TM run on cubic barium ruthenium indium oxide (Ba2RuInO6) (Fm-3m), Sn_In, on 1 of 4 sublattice sites (remark: not the ground state) finished: total magnetization of the cell = 11.07 Bohr magnetons, maximum atom-resolved spin moment = 1.877 Bohr magnetons
rVV10 run on rhombohedral ordered InSe0.75S0.25 (R3m), Pb_In (site 1 of 4), on 1 of 16 sublattice sites (remark: doubtful: the moment doesn't fit the electron count, so bands are partly filled on this k-mesh) finished: total magnetization of the cell = 0.630 Bohr magnetons, maximum atom-resolved spin moment = 0.085 Bohr magnetons
OFR2 run on tetragonal lanthanum silver oxide (LaAgO) (P4/nmm), Mn_Ag, on 1 of 8 sublattice sites (remark: doubtful: the moment doesn't fit the electron count, so bands are partly filled on this k-mesh) finished: total magnetization of the cell = 4.444 Bohr magnetons, maximum atom-resolved spin moment = 4.158 Bohr magnetons
LDA run on scheelite-type SrMoO4 (I41/a), Rh_Mo, doped with 25% rhodium finished: total magnetization of the cell = 1 Bohr magnetons, maximum atom-resolved spin moment = 0.405 Bohr magnetons
LDA run on In2Ga6Se7S (P3m1), As substituting for Se (site 3 of 7), 1 in 21 (remark: doubtful) finished: total magnetization of the cell = 0.001 Bohr magnetons, maximum atom-resolved spin moment = 0.000 Bohr magnetons
PBEsol run on NaMnBi (P4/nmm), neutral H interstitial, 24-atom cell (remark: doubtful) finished: total magnetization of the cell = 0.115 Bohr magnetons, maximum atom-resolved spin moment = 3.840 Bohr magnetons
r2SCAN run on orthorhombic CsKAs2P (Fmmm), S_As, on 1 of 12 sublattice sites finished: total magnetization of the cell = 1 Bohr magnetons, maximum atom-resolved spin moment = 0.116 Bohr magnetons
PBEsol run on y-Y2Si2O7, Sb_Si (site 1 of 2), on 1 of 8 sublattice sites finished: total magnetization of the cell = 1 Bohr magnetons, maximum atom-resolved spin moment = 0.173 Bohr magnetons
LDA run on monoclinic strontium technetium oxide (SrTcO3) (C2/m), Bi_Tc, on 1 of 6 sublattice sites (remark: doubtful) finished: total magnetization of the cell = 0.243 Bohr magnetons, maximum atom-resolved spin moment = 0.174 Bohr magnetons
r2SCAN run on orthorhombic yttrium nickel zinc arsenide (Y2Ni4ZnAs3) (C222), Co_Ni (site 2 of 3), on 1 of 12 sublattice sites (remark: doubtful) finished: total magnetization of the cell = 2.139 Bohr magnetons
optB88-vdW run on rhombohedral sodium yttrium indium iodide (NaYIn2I6) (R3), V_I[0] (site 1 of 2), calculated in a cell of 30 atoms finished: total magnetization of the cell = 1 Bohr magnetons, maximum atom-resolved spin moment = 0.346 Bohr magnetons
LDA run on trigonal gallium aluminum nitride (GaAl5N6) (P3m1), V_N[0] (site 4 of 6), calculated in a cell of 48 atoms (remark: doubtful) finished: total magnetization of the cell = 0.186 Bohr magnetons, maximum atom-resolved spin moment = 0.055 Bohr magnetons
WC run on ilmenite-type LiNbO3, Rh_Nb, on 1 of 8 sublattice sites finished: total magnetization of the cell = 2 Bohr magnetons, maximum atom-resolved spin moment = 0.966 Bohr magnetons
optB86b-vdW run on orthorhombic Cu2CdSiS4 (Pmn21), Sb_Si, on 1 of 4 sublattice sites (remark: doubtful: the moment doesn't fit the electron count, so bands are partly filled on this k-mesh) finished: total magnetization of the cell = 0.844 Bohr magnetons, maximum atom-resolved spin moment = 0.117 Bohr magnetons
MVS run on tetragonal cadmium arsenide (CdAs2) (I4122), Hf_Cd, on 1 of 8 sublattice sites finished: total magnetization of the cell = 0.034 Bohr magnetons, maximum atom-resolved spin moment = 0.003 Bohr magnetons
PBEsol run on triclinic ordered InP0.75Sb0.25 (P1), V_In[0] (site 1 of 4), calculated in a cell of 32 atoms (remark: doubtful: the moment doesn't fit the electron count, so bands are partly filled on this k-mesh) finished: total magnetization of the cell = 0.780 Bohr magnetons, maximum atom-resolved spin moment = 0.112 Bohr magnetons
r2SCAN+D3(BJ) run on K2NiF4-type Ca2SiO4, Sb_Si, on 1 of 5 sublattice sites finished: total magnetization of the cell = 1 Bohr magnetons, maximum atom-resolved spin moment = 0.224 Bohr magnetons
LDA run on HfSn3S6Se2 (P3m1), neutral Sn interstitial, 36-atom cell (remark: doubtful) finished: total magnetization of the cell = 0.000 Bohr magnetons
r2SCAN+D4 run on trigonal BaSbAsO6 (P312), H_i[0], calculated in a cell of 27 atoms finished: total magnetization of the cell = 1 Bohr magnetons, maximum atom-resolved spin moment = 0.199 Bohr magnetons
r2SCAN run on tetragonal potassium copper nickel fluoride (K2CuNiF6) (I4/mmm), Zn_Cu, on 1 of 4 sublattice sites finished: total magnetization of the cell = 10.97 Bohr magnetons, maximum atom-resolved spin moment = 1.770 Bohr magnetons
PBEsol run on rhombohedral indium gallium aluminum nitride (In3GaAl3N7) (R3m), V_Al[0] (site 2 of 3), calculated in a cell of 42 atoms (remark: doubtful: the moment doesn't fit the electron count, so bands are partly filled on this k-mesh) finished: total magnetization of the cell = 2.75 Bohr magnetons, maximum atom-resolved spin moment = 0.513 Bohr magnetons
PBEsol run on CdZn3Se4 (P-4m2), Sb substituting for Se (next to 4 Zn), 1 in 16 (remark: doubtful: the k-mesh, or the interpolation on it, may be too coarse) finished: total magnetization of the cell = 0.333 Bohr magnetons, maximum atom-resolved spin moment = 0.077 Bohr magnetons
r2SCAN+rVV10 run on CaAlSiO4F (C2/c), In substituting for Si, 1 in 4 finished: total magnetization of the cell = 1 Bohr magnetons, maximum atom-resolved spin moment = 0.407 Bohr magnetons
r2SCAN+rVV10 run on TlSe-type InTe, P_Te, on 1 of 16 sublattice sites (remark: doubtful) finished: total magnetization of the cell = 0.166 Bohr magnetons, maximum atom-resolved spin moment = 0.028 Bohr magnetons